DFT results

1. the gas-phase dissociation SnH(NMe2)2⁺ → Sn(NMe2)2⁺ + H: ωB97M-V//ωB97X-D3(BJ) (remark: not checked against measurements) dissociation energy (T = 0 K) 1.97 eV
2. unimolecular gas-phase decomposition of the rearranged MoCl$_5$(NH$_2$) monocation to MoCl$_4$(NH$_2$)⁺ + Cl: ωB97M-V//ωB97X-D3(BJ) (remark: not checked against measurements) dissociation energy (T = 0 K) 1.61 eV
3. gas-phase dissociation Hf(NMe2)(OEt)⁺ → Hf(OEt) + NMe2⁺: ωB97M-V//ωB97X-D3(BJ) (remark: not checked against measurements; a ground state's spin is unsure; the ion is taken intact, though it has a lower isomer) dissociation energy (T = 0 K) 6.67 eV
4. the gas-phase dissociation SnCl2(OH2)⁺ → SnCl(OH2)⁺ + Cl: ωB97M-V//ωB97X-D3(BJ) (remark: not checked against measurements) dissociation energy (T = 0 K) 1.33 eV
5. Fe(NO)$_2$ + CO⁺ product channel in the gas-phase dissociation of Fe(CO)(NO)$_2$⁺: ωB97M-V//ωB97X-D3(BJ) (remark: not checked against measurements; spin-contaminated) dissociation energy (T = 0 K) 7.33 eV
6. gas-phase dissociation Sn(CH2tBu)Cl3⁻ → Sn(CH2tBu)Cl2⁻ + Cl: ωB97M-V//ωB97X-D3(BJ) (remark: not checked against measurements) dissociation energy (T = 0 K) 2.40 eV
7. ZrCl$_3$⁺ + NC$_4$H$_8$ dissociation channel of isolated ZrCl$_3$(NC$_4$H$_8$)⁺, ligand: pyrrolidino: ωB97M-V//ωB97X-D3(BJ) (remark: not checked against measurements) dissociation energy (T = 0 K) 3.44 eV
8. GeH⁺ + GeH$_3$ dissociation channel of isolated GeH(GeH$_3$)⁺: ωB97M-V//ωB97X-D3(BJ) (remark: not checked against measurements) dissociation energy (T = 0 K) 1.80 eV